Calculated properties

Formula	Symmetry	System	Theory	Remark	Result
alpha-GeTe	-	substitutional scandium impurity at the germanium site (Sc(Ge))	HSE	a further charge may be stable; this method missed its lab check	highest stable defect charge state 1 e; lowest charge state that is stable 0.00 e
Si(100)-(2×1), with one OH and one H on each dimer, and every OH on the same side of the row	-	F atom (in F4S, which has no bond to the surface; bonded to S; accepting an H bond from O; one of 2 alike) of reacted SF6 (split into F4S (with no bond to the surface) and 2 × F (on Si)), coverage 0.85 per nm²	r2SCAN on r2SCAN+rVV10 geometries	other products may be lower	ground-state QTAIM charge of F -0.67 e; net Bader charge of the core-ionized fluorine atom, core-hole charge included 0.02 e; Bader electron gain ΔN of the adsorbate in response to core ionization (overestimates the transferred charge) 0.14; initial-state ΔBE(F 1s) range across like atoms (max − min) 0.70 eV
wurtzite-structure Al₀.₆₇Sc₀.₃₃N with 8.33% of its cation sites occupied by In	-	zero stress, one Al₂₈Sc₁₆In₄N₄₈ special quasirandom structure (SQS)	r²SCAN	-	static dielectric constant perpendicular to c at fixed strain 9.76; static dielectric tensor component ε33 at fixed strain 12.99
Si₀.₅Ge₀.₅(100) fully covered by OH–Si–Ge–H dimers, with the adsorbates on alternating sides of the row	-	etch step (*Ge)(*GeH)(*Si)Si(OH) + HF(g) + HF(g) → (*Ge)(*Si)SiF(OH) + *GeH2 + HF(g) (HF breaking the Si-Ge dimer bond, with a second HF as the proton's relay), reactant geometry at Si: r(Si–O) = 1.66, r(Si–Si) = 2.36, r(Si–Ge) = 2.40 and 2.46 Å, scissile bond 2.46 Å, A_cell = 1.22 nm²	transition-state theory on HSE06-D3(BJ)//r2SCAN+rVV10 with a ωB97M-V cluster correction	r2SCAN+rVV10 missed its lab check on barriers; one random arrangement of the alloy	common logarithm of the rate coefficient in s⁻¹ for crossing the barrier from the adsorbed state at 25 °C -12.3; common logarithm of the rate coefficient in s⁻¹ for crossing the barrier from the adsorbed state at 250 °C -1.7; common logarithm of the rate coefficient in s⁻¹ for crossing the barrier from the adsorbed state at 600 °C 3.9
β-Si3N4(0001) with 6.0 NH2 and 6.0 NH per nm²	-	reaction N-H* + GaMe3 → N-GaMe2* + CH4 (first ligand exchange), 1.50 nm² cell	r2SCAN+rVV10	-	net Bader charge of the reacting N atom at the saddle point -1.73 e; net Bader charge of the reacting H atom at the saddle point 0.37 e; net Bader charge of the reacting Ga atom at the saddle point 1.44 e; net Bader charge of the reacting C atom at the saddle point -0.43 e
TiN(111), with a full layer of O in the places of the next N, after adsorbing 3.2 Cl per nm²	-	reaction HCl(g) → Cl(surface) + 1/2 H2(g), 0.93 nm² surface cell	r2SCAN+rVV10	not checked against measurements; a rebuilt layer, which a real surface needn't reach	average reaction energy from zero to this coverage -1.21 eV
O2 on S's site in free-standing monolayer GaS	-	-	r2SCAN+rVV10+SOC	an unsure charge correction; such values missed their lab check	(2−/1−) CTL above the VBM 3.67 eV; (2−/1−) CTL below the CBM -0.86 eV; vacuum-referenced (-1/-2) charge transition level -2.82 eV
the reaction Ni(Cp)* → Ni* + (Cp)* on Ni(111)	-	-	optB88-vdW//rev-vdW-DF2	the same calculation in rev-vdW-DF2 missed its lab check	activation energy (Ea) relative to the adsorbed reactant state 0.50 eV
gas-phase reaction HfCpCl3 + Si(OH)(CH3)(OSiH3)2 → Hf(OSi(CH3)(OSiH3)2)Cl3 + CpH	-	second reactant: a molecular model of a silanol beside a methyl; surface modeled: a low-k organosilicate	r2SCAN-D4//ωB97X-D3(BJ)	not checked against measurements	H(products) − H(reactants) at 298 K -2.7 kJ mol⁻¹
Al₃Lu(111) surface Al vacancy (L12, Al/Lu-terminated)	-	non-reconstructed surface	r²SCAN	not checked against measurements; this ideal face wouldn't be stable in equilibrium	Vineyard prefactor 38 THz; magnitude of the transition-state imaginary frequency ν‡ 2.0 THz
NaAg₂	Fd3̄m, #227	crystal structure from r2SCAN	LAK + Boltzmann transport with a constant mean free path	not checked against measurements	orbital MR (B ⊥ I, Bλ = 100 T nm, three-axis average) 1.2 %; orbital MR (B ⊥ I, Bλ = 1000 T nm, three-axis average) 35 %; longitudinal orbital MR (three-axis average, field × mean free path = 100 T nm) 0.40 %; longitudinal orbital MR (three-axis average, field × mean free path = 1000 T nm) 21 %
amorphous InGaZnO4 (cooled at 3 K/ps)	-	O atom (neighbours Ga at 1.86 Å (which has 4 O), Zn at 1.98 Å (5 O), Ga at 2.09 Å (6 O), In at 2.39 Å (3 O); 3.49 Å from the defect) at an O vacancy (charge 0; the missing O was bonded to 1 In, 1 Ga and 2 Zn; nearest metals In at 1.5 Å, Ga at 1.8 Å, Zn at 2.2 Å, Zn at 2.7 Å and Ga at 3.5 Å)	r²SCAN	not checked against measurements; a learned potential made the glass; includes a lasting rearrangement of the glass; with the core hole its sign may differ	initial-state contribution to the O 1s binding energy shift from the average over O atoms in the defect-free film 0.25 eV; change in the atom's initial-state O 1s binding energy on introducing the defect 0.48 eV
thermal ALD of Al3Sc on Al/Sc-terminated Al3Sc(111) from ScBr3, then AlI3, then H2	-	doses: 10 Pa for 2 s then 100 Pa for 10 s then 100 Pa for 10 s, with 5 s purges	a mean-field microkinetic model on rev-vdW-DF2 (worse than guessing on published processes)	this model missed its lab check; no growth of Al3Sc, with solid ScI3 favoured; that may be false, as this functional puts deposition too far uphill; growth may be false, as a reactant would probably just condense	net GPC (Al, 100 °C) 0.00 atoms/nm²; net GPC (Sc, 100 °C) 0.00 atoms/nm²
gas-phase dissociation AlF3(OMe2)⁺ (in loosely held pieces) → AlF2(OMe2) + F⁺	-	-	ωB97M-V//ωB97X-D3(BJ)	not checked against measurements	0 K dissociation energy 13.68 eV
amorphous SiO2 with 4.1 OH per nm²	-	reaction O-[C4H12NSi]* + MoCl5 → O-MoCl4* + [C4H12NSi]Cl at a full inhibitor layer of bis(dimethylamino)dimethylsilane (bound by SiMe2(NMe2)2 + H* → SiC4H12N* + C2H7N; 2.1 per nm²), 1.45 nm² cell	HSE06-D3(BJ)//r2SCAN+rVV10	not checked against measurements; its electronic state is in doubt; one patch of a glass that a learned potential made; the slab has a lower form	reaction energy to the adsorbed products, relative to the separated reactants 0.21 eV; energy of the separated products relative to the separated reactants 0.60 eV
hexagonal GaN (P63mc) with Zn substituting for 2.78% of the Ga atoms (1.2×10²¹ cm⁻³)	-	non-SOC calculation, ordered array of neutral impurities, host at its undoped r2SCAN lattice constants	r²SCAN	the same calculation in HSE06 missed its lab check	Burstein–Moss shift of the undoped host at the same hole concentration in the rigid-band approximation 0.284 eV; m_opt (pristine host, rigid-band model, equal hole density) 1.45 mₑ; bare plasma frequency ωp of the pristine host under rigid-band p-type doping to the same carrier density 1.08 eV